Calculated properties

LAK gives MnPdAl₂ [P4/mmm, no. 123] a theoretical band gap of 0.00 eV.